Simulation summary

Ba$_8$CuGa$_2$ intermetallic [C2/m, monoclinic], K replacing Ba (K$_\text{Ba}$) (next to 1 Cu and 3 Ga), 12.5% K substitution / PBEsol / mean density of states in a window of roughly ±0.4 eV centred on E$_F$ 1.020 states/eV per atom
monoclinic ordered Al$_{0.2}$In$_{0.2}$Ga$_{0.6}$P [Cm] / MACE-MPA-0+D3(BJ) (machine-learned potential) / formation energy from the elements -0.38 eV atom⁻¹